At the rev-vdW-DF2 level, *CH₃OH → *CH₂OH + *H on C₂H₅*-precovered Ru(0001), 5.9 C₂H₅* nm⁻² (1.02 nm² cell) (remark: this method missed its lab check on clean surfaces' barriers; the barrier may be too high, as the path starts above the reactants' lowest state; it binds differently on the clean surface) shows an energy of the transition state less that on the clean surface, both relative to the gas of 0.95 eV.